At the GGA-PBEsol level, the Si(As) defect in MgNi2AsO6 (R3, No. 146) (substitution level 1/4) shows a near-Fermi-level density of states (DOS, window half-width ≈ 0.4 eV) of 0.288 states/eV per atom, a spin polarization ratio near the Fermi energy of 47.89 %, a M_tot per cell of 10.99 μ_B and a largest single-site spin moment (m_max) of 1.278 μ_B.